crystal; system; functional; remark; energy referenced to nitrogen adsorbed on the surface [eV]
N at a subsurface interstitial site of the Al/Ni-terminated NiAl(110) surface; weakest-bound of 7 N_ads per cell (10.0 nm⁻²) taken to its lowest-energy site with depth between 2.15 and 4.3 Å, the rest remaining N_ads; rev-vdW-DF2; "this method missed its lab check on pure metals; the layer reconstructs the surface, and other reconstructions may be lower; reference state: metastable, as a structure with a displaced host atom lies over 1 eV lower"; 0.97
N occupying an interstitial site under the (131) surface of TiSi2 in the C54 structure with mixed Si/Ti termination; axes a < b < c, the most weakly bound atom of an adsorbed layer of 9.5 N atoms/nm² (7 per cell), with the others left on the surface, most stable site 2.15 to 4.3 Å deep; rev-vdW-DF2; "this method missed its lab check on pure metals; the layer reconstructs the surface, and other reconstructions may be lower"; 1.43
atomic nitrogen occupying a subsurface interstice of the stepped Rh(211) facet; N coverage 5.6 atoms/nm² (4 per cell), most weakly bound atom at its most stable subsurface site within 2.15 Å of the surface, the rest staying adsorbed; rev-vdW-DF2; "this method missed its lab check on pure metals; reference state: metastable, as a structure with two adatoms bonded lies lower"; 0.81
N at a subsurface interstitial site of the Al/Ru-terminated RuAl(110) surface; weakest-bound of 4 N_ads per cell (5.3 nm⁻²) taken to its lowest-energy site with depth between 2.15 and 4.3 Å, the rest remaining N_ads; BEEF-vdW on rescaled rev-vdW-DF2 geometries; the same calculation in rev-vdW-DF2 missed its lab check on pure metals; 1.00
tetragonal MoSi2(110) (Mo/Si-terminated) with N in a subsurface interstitial site; weakest-bound of 3 N_ads per cell (5.6 nm⁻²) taken to its lowest-energy site with depth between 2.15 and 4.3 Å, the rest remaining N_ads; r2SCAN+rVV10 on rescaled rev-vdW-DF2 geometries; the same calculation in rev-vdW-DF2 missed its lab check on pure metals; 3.06